We ran DFT-HSE06 on Ra$_2$EuBiO$_6$ [C2/m, monoclinic] and found that its calculated band gap is 3.23 eV.
When NaMgAs [P4/nmm, tetragonal] is calculated with GW (G₀W₀@r2SCAN), the calculated band gap is 2.30 eV.